{"compound": "zinc-blende BP", "space_group": "F-43m", "system": "W on B's site, neutral, 1 unpaired electron", "method": "hybrid DFT (HSE06)", "remark": "rough, as its electronic state depends on the k-points; the force constants are rough", "stretching force constant between W and P (the 4 nearest P) [eV/Å²]": 20.6}